Rh2AsSb [P21/c], Bi substituting for As, 25% Bi | HSE12s | near-Fermi-level density of states (DOS, window half-width ≈ 0.4 eV) 0.306 states/eV per atom